First-principles data

With DFT-r2SCAN, we obtain for a (001)-oriented surface of Ca₄Y₂Pb₂CO in P4/mmm a surface energy of 0.92 J/m2.
Calculations on the (101) surface of Cs5SiBiAs2 in P21/m with DFT-r2SCAN yield a surface energy of 0.14 J/m2.
With DFT-r2SCAN, we obtain for the (100) surface of Sc4MgAg3 in Pmmm a surface energy of 1.34 J/m2.
With r2SCAN+rVV10, we obtain for a (100)-oriented surface of MgSc₂S₄ thiospinel (remark: may be polar) a surface energy of 0.96 J/m2.
With DFT-r2SCAN, we obtain for the (110) surface of Cs2HgCdF6 in Fm-3m a surface energy of 0.45 J/m2.
With DFT-r2SCAN, we obtain for a (105)-oriented surface of Cu₂Be₇SnTe₁₀ in P-42₁m a surface energy of 0.37 J/m2.
With DFT-r2SCAN, we obtain for the (100) surface of TiGeO4 in I-4 a surface energy of 1.02 J/m2.
With r2SCAN+U, we obtain for a (11-20)-oriented surface of NiMnCr₂O₆ in R3 a surface energy of 1.64 J/m2.
With r2SCAN+rVV10, we obtain for a (101)-oriented surface of CsKAl₂O₄ in Pbca a surface energy of 1.33 J/m2.
With DFT-r2SCAN, we obtain for a (210)-oriented surface of WMo₂Re in Fm-3m a surface energy of 3.49 J/m2.
Calculations on the (011) surface of Cs4Ba3Bi(CO3)4SeF3 in Pmm2 with r2SCAN+rVV10 (remark: may be polar) yield a surface energy of 0.48 J/m2.
Calculations on a (110)-oriented surface of LiTl₂CrF₆ in Fm-3m with DFT-r2SCAN yield a surface energy of 0.30 J/m2.
Calculations on the (114) surface of NiCu3Be4 in I4/mmm (no spin) with DFT-r2SCAN yield a surface energy of 2.03 J/m2.
Calculations on a (01-18)-oriented surface of CaNd₃Te₄ in R-3m with DFT-r2SCAN yield a surface energy of 0.42 J/m2.
Calculations on a (211)-oriented surface of V₂W in Fd-3m with DFT-r2SCAN yield a surface energy of 3.35 J/m2.
With r2SCAN+rVV10, we obtain for a (110)-oriented surface of TaZn₂ in Fd-3m a surface energy of 2.43 J/m2.